DFT results

Compound  Symmetry  System  Functional  Remark  Result
rhombohedral indium gallium zinc oxide  No. 160  In-site B (B(In)), host modeled as ordered, neutral charge state, relaxed off-site geometry similar to B_i + neighboring vacancy, 1E20 defects/cc  PBEsol (partly with r2SCAN force constants) + T-matrix and Boltzmann transport  the same calculation in r2SCAN missed its lab check; the real, disordered material conducts heat much less well  mean phonon-defect scattering rate (0.5 THz) 0.15 ns⁻¹; mean phonon-defect scattering rate (1 THz) 2.3 ns⁻¹; mean phonon-defect scattering rate (1.5 THz) 13 ns⁻¹; mean phonon-defect scattering rate (2 THz) 38 ns⁻¹; mean phonon-defect scattering rate (3 THz) 100 ns⁻¹; mean phonon-defect scattering rate (4 THz) 120 ns⁻¹
beta-silicon nitride  -  N-site P (P(N)), N site type: 3 × Si at mean 1.74 Å, spin polarization 1 μB at q = -1 and 0 μB at q = -2, metastable minimum used for q = -1  HISS  one charge is never the lowest (negative U)  mass-weighted displacement ΔQ between the charge states (-1/-2) 2.21 amu^½ Å; largest displacement of an atom between the charge states (-1/-2) 0.36 Å
cyclo-CCH(O)CHCHCHCH adsorption structure on Rh(211)  -  -  rev-vdW-DF2  -  shortest bond from adsorbate O to surface Rh 2.05 Å; shortest bond from adsorbate C to surface Rh 2.06 Å; O-C bond length within the adsorbate 1.43 Å; longest C-C bond length within the adsorbate 1.52 Å
H-capped silicon (100)-(2×1) surface, one H on each atom of the dimers  -  reaction Si-H* + Ge2H6 → Si-GeH2(GeH3)* + H2, 1.18 nm² supercell  optB88-vdW//r2SCAN+rVV10  not checked against measurements  reaction energy (from the separated reactants to the separated products, with the product in its lowest form found) -0.57 eV